Calculated properties

MoV<sub>5</sub> (C2/m)
functional: PBEsol
theoretical VBM–CBM gap: 0.00 eV

GaRhRuTa (F-43m), fixed ZrRuRhGa cell
functional: LDA
theoretical VBM–CBM gap: 0.00 eV